First-principles data

r²SCAN predicts that Ti2NSb (space group R3m) has an energy of formation of -1.12 eV per atom.

LDA predicts that ZnCo2In (space group P4/mmm) has an energy of formation of 0.02 eV per atom.

PBEsol+D3(BJ) predicts that Ga₂In₅N₇ (space group I-4m2, no. 119) (remark: doubtful: it includes the strain energy of another functional's geometry) has an energy of formation of -0.33 eV per atom.

PBEsol predicts that Sn₆STe₅ (space group C2/m, no. 12) has an energy of formation of -0.31 eV per atom.

PET-MAD-S 1.6 (machine-learned potential) gives MgTi2B6 (space group P6/mmm) an energy of formation of -0.78 eV per atom.

HSE06 gives Ga₃AlP₂Sb₂ (space group C2, no. 5) an energy of formation of -0.38 eV per atom.

PBEsol gives SnPdPtMg (space group F-43m, no. 216) an energy of formation of -0.68 eV per atom.

BLYP gives GaNi₂Mg (space group P4/mmm, no. 123) (remark: doubtful: it includes the strain energy of another functional's geometry) an energy of formation of -0.27 eV per atom.

PET-OMat-S (machine-learned potential) gives Cd₃ZnHg₂Se₆ (space group P1, no. 1) an energy of formation of -0.49 eV per atom.

r²SCAN gives Au₃Ba₂ (space group R-3m, no. 166) an energy of formation of -0.79 eV per atom.

PBEsol gives Cu₂HfSi₂ (space group I4/mmm, no. 139) an energy of formation of -0.44 eV per atom.

r²SCAN gives Al₂GaP₂Sb (space group Imm2, no. 44) an energy of formation of -0.48 eV per atom.

HSE06+D3(BJ) gives Mo₂HfWS₈ (space group P-6m2, no. 187) an energy of formation of -1.13 eV per atom.

LDA gives SbGa₃N₃As (space group P3m1, no. 156) (remark: doubtful: it includes the strain energy of another functional's geometry) an energy of formation of -0.19 eV per atom.

RPA@r2SCAN gives Ir₃BaB₂ (space group P6/mmm, no. 191) (remark: doubtful: it includes the strain energy of another functional's geometry) an energy of formation of -0.40 eV per atom.

vdW-DF2 gives Al₃NiSc₃Si₂ (space group P-62m, no. 189) an energy of formation of -0.64 eV per atom.

r2SCAN+rVV10 gives ZrVS3Se (space group P3m1) an energy of formation of -1.38 eV per atom.

PBEsol predicts that InKS₂ (space group I-4m2, no. 119) has an energy of formation of -0.92 eV per atom.

r2SCAN+rVV10 gives GaCsS₂ (space group R-3m, no. 166) an energy of formation of -1.02 eV per atom.

RPA@r2SCAN gives W₃Ti (space group P4/mmm, no. 123) an energy of formation of 0.01 eV per atom.

r2SCAN+rVV10 gives Co₆NbTa (space group Fm-3m, no. 225) an energy of formation of -0.05 eV per atom.

r²SCAN predicts that CdAg₃ (space group Pm-3m, no. 221) has an energy of formation of -0.05 eV per atom.

PBEsol gives NiIrNb₆ (space group Pm-3, no. 200) an energy of formation of -0.25 eV per atom.

rVV10 predicts that Sc₃MgO (space group Pmmm, no. 47) (remark: doubtful: it includes the strain energy of another functional's geometry) has an energy of formation of -1.27 eV per atom.

PBEsol predicts that HfSn₂GeP₄ (space group Cm, no. 8) has an energy of formation of -0.04 eV per atom.

r2SCAN+D3(BJ)-ATM gives K2AlInTe4 (space group I-42m) an energy of formation of -0.92 eV per atom.

r²SCAN gives Pt₇Mn (space group Fm-3m, no. 225) (remark: not the ground state) an energy of formation of -0.27 eV per atom.

r²SCAN gives MoLa₆Se₁₂ (space group R-3, no. 148) an energy of formation of -1.81 eV per atom.

r2SCAN+D3(BJ) gives PoAl2S4 (space group I4/m) (remark: doubtful: it includes the strain energy of another functional's geometry) an energy of formation of -0.98 eV per atom.

LDA predicts that hafnium germanate (space group Pmmm, no. 47) (remark: doubtful: it includes the strain energy of another functional's geometry) has an energy of formation of -2.88 eV per atom.

OFR2 gives SrCaSn (space group F-43m) an energy of formation of -0.68 eV per atom.

PBEsol predicts that lead(IV) sulfide (space group Pa-3, no. 205) has an energy of formation of -0.31 eV per atom.